DFT results

Br1 O4 Y3 [P4/mmm, tetragonal]
functional: PBE0-1/3
theoretical minimum vertical band gap: 4.904 eV

Ga1 Ni2 S4 [Fd3̄m, cubic]
functional: MACE-MPA-0 (machine-learned potential)
Voigt–Reuss–Hill shear modulus: 34.65 GPa
E_Hill: 91.87 GPa
elastic tensor component C11: 120.0 GPa
elastic tensor component C12: 71.67 GPa
elastic tensor component C44: 44.16 GPa
Poisson's ratio (Voigt–Reuss–Hill average): 0.326